Computed values

formula; space group; functional; remark; result
NaLaSe2; P-3m1; PBEsol; -; "long-wavelength index of refraction (isotropic average) 2.442; linear birefringence (e-ray index minus o-ray index) -0.364"
YGe2NbO8; I-4; PBEsol; -; "long-wavelength index of refraction (isotropic average) 2.305; linear birefringence (e-ray index minus o-ray index) -0.103"
magnesium diazide; Fddd; r2SCAN; -; long-wavelength index of refraction (isotropic average) 1.506
CsLaO2; R3m; PBEsol; -; "long-wavelength index of refraction (isotropic average) 2.058; linear birefringence (e-ray index minus o-ray index) -0.061"
CdInAlSe4; I-4; PBEsol; -; long-wavelength index of refraction (isotropic average) 2.674
ordered AlP0.8As0.2; I-4; PBEsol; -; long-wavelength index of refraction (isotropic average) 2.927
ordered Mg0.125Cd0.875S; P3m1; PBEsol; -; long-wavelength index of refraction (isotropic average) 2.425
AgMg2AlSe4; I-42m; PBEsol; -; "long-wavelength index of refraction (isotropic average) 2.418; linear birefringence (e-ray index minus o-ray index) -0.064"
SrCaSn2TeS3; Pm; r2SCAN; doubtful; long-wavelength index of refraction (isotropic average) 2.683
BeCdSi2P4; I-4; PBEsol; -; long-wavelength index of refraction (isotropic average) 3.275
HfSnGe2O8; I-4; PBEsol; -; "long-wavelength index of refraction (isotropic average) 2.219; linear birefringence (e-ray index minus o-ray index) -0.051"
Mg3Cd2ZnTe6; P-4m2; PBEsol; -; long-wavelength index of refraction (isotropic average) 2.654